Computed values

[RPBE] C diffusion along the Σ17 (530)[001] symmetric tilt grain boundary in bcc Mo (remark: the same calculation in r2SCAN missed its lab check): total activation energy for diffusion along [001] = 1.72 eV, total activation energy for diffusion along [3-50] = 1.72 eV, activation energy difference relative to bulk diffusion, along the easiest direction = 0.48 eV, Qgb − Qv + E_seg (minimum over directions, E_seg < 0 for segregation) = -1.54 eV
[r2SCAN] Th hopping along the Ir/TiN coincidence interface (Ir(111) ∥ TiN(111), Ti-terminated), 16:13 supercell match, relative rotation 13.9°, with the strain (0.8% and 0.8%) applied to TiN (remark: this method missed its lab check; an idealized interface): total activation energy for diffusion along [-101] = 2.79 eV, total activation energy for diffusion along [1-21] = 2.79 eV, activation energy difference relative to bulk diffusion, along the easiest direction = -0.20 eV, Qgb − Qv + E_seg (minimum over directions, E_seg < 0 for segregation) = -0.90 eV
[r2SCAN] S diffusion along the Σ13 (431)[-111] symmetric tilt grain boundary in fcc Cu (remark: this method missed its lab check): total activation energy for diffusion along [2-57] = 1.33 eV
[PBEsol] grain-boundary diffusion of Ta along the Σ11 (113)[1-10] symmetric tilt boundary of fcc Rh (remark: the same calculation in r2SCAN missed its lab check): total activation energy for diffusion along [1-10] = 2.56 eV, total activation energy for diffusion along [33-2] = 3.66 eV, activation energy difference relative to bulk diffusion, along the easiest direction = -1.49 eV, Qgb − Qv + E_seg (minimum over directions, E_seg < 0 for segregation) = -1.54 eV